| Compound | Case | Theory | Remark | Result |
|---|---|---|---|---|
| (010) 180° DW in polar Pca21-phase ZrO2 | with the tetragonal pattern reversed and the polar layers shifted by half a cell, strained across the polar axis by -1.5% along a and 0% along b | HSE06 on r²SCAN+rVV10 geometries | not checked against measurements | wall energy 208.2 mJ/m²; barrier for the whole wall to move one step (with oxygen staying in its cation tetrahedron) 311.3 mJ/m² |
| (010) 180° DW in polar Pca21-phase HfO2 | with the tetragonal pattern reversed and the polar layers in register, which is locally Pbca, strained across the polar axis by -3% along a and 0% along b | r²SCAN+rVV10 | not checked against measurements | wall energy -59.7 mJ/m²; barrier for the whole wall to move one step (with oxygen staying in its cation tetrahedron) 471.9 mJ/m²; field that removes the barrier for the whole wall to move at 0 K (with oxygen staying in its cation tetrahedron) 33 MV/cm; change in polarization across the wall (with oxygen staying in its cation tetrahedron) 116.4 μC/cm²; expansion across the wall -2 pm |
| (010) 180° DW in polar Pca21-phase Hf0.5Zr0.5O2 | with the tetragonal pattern reversed and the polar layers shifted by half a cell, cations ordered in planes that alternate along c, at +2% biaxial strain across the polar axis | HSE06 on r²SCAN+rVV10 geometries | not checked against measurements | wall energy 283.3 mJ/m²; barrier for the whole wall to move one step (with oxygen staying in its cation tetrahedron) 238.3 mJ/m² |
| 180° DW on (21-30) in wurtzite-type GaN | an IDB* with a kink every 2½ cells, whose step moves those kinks | HSE06 on r²SCAN+rVV10 geometries | not checked against measurements | wall energy 353.8 mJ/m²; barrier for the whole wall to move one step 208.4 mJ/m² |